r²SCAN gives ordered HgS$_{0.5}$Te$_{0.5}$ (#122) a theoretical density of 7.650 g cm⁻³, an average nearest-neighbor distance of 2.649 Å, an a of 6.250 Å, a cell length c of 12.47 Å and a mean bond length between the Hg site and its 4 nearest neighbours of 2.709 Å. PBEsol+D3 gives Mg$_3$BeSeTe$_3$ (#25) (remark: doubtful: it includes the strain energy of another functional's geometry) a formation energy per atom of -0.75 eV per atom. PET-MAD-S 1.6 (machine-learned potential) predicts that ZrRhPdAu (Pmmm) (-0.8% uniaxial strain along [010]) (remark: without LO-TO splitting) has an ω$_{max}$(Γ) of 186 cm-1. GGA-PBEsol gives Zr$_5$Li (#123) a room-temperature resistivity of 77.0 micro-ohm cm.